DFT results

Ru3NiSi8 (space group Pm-3m, #221)
functional: PET-OMat-S (machine-learned potential)
elastic Debye temperature θD: 414.0 K

zinc blende indium monoantimonide, neutral H interstitial, 32-atom simulation cell, Sb-rich chemical potentials
functional: DFT (PBE)
remark: doubtful
formation enthalpy: 0.96 eV

NiFe (space group P-6m2), (11-20) surface, 5.0 Å film
functional: DFT (PBE)
workfunction: 4.26 eV

YAl4N5 (space group R-3m), C substituting for N (site 1 of 3), 20% C
functional: rSCAN
remark: doubtful
net spin magnetic moment per cell: 0.234 Bohr magnetons
maximum spin magnetic moment on a single atom: 0.167 Bohr magnetons

Ce2TeI2 (space group R-3m, #166), freestanding sheet, 1 ML
functional: PBE+D3(BJ)
workfunction: 3.79 eV

Ga2InSc2YN6 (space group Cm, #8)
functional: PET-OMat-S (machine-learned potential)
bulk modulus K: 151 GPa

KVSe2 (space group C2/c), (001) surface, 7.8 Å film
functional: DFT (PBEsol)
EA: 3.78 eV

SnPbSTe (space group R3m, #160)
functional: PET-OMAD-S (machine-learned potential)
formation enthalpy: -0.40 eV/atom